formula, space group, functional, mean distance from the Cu site to its 4 nearest neighbours [Å]
CuZnInSe3, Cm, DFT (PBEsol), 2.395
C2CuN2Se2, C2/m, r2SCAN+D3(BJ), 2.454
CuCl2, P21/c, r2SCAN+rVV10, 2.304
CuHg2GaSe3S, Cm, DFT (r2SCAN), 2.405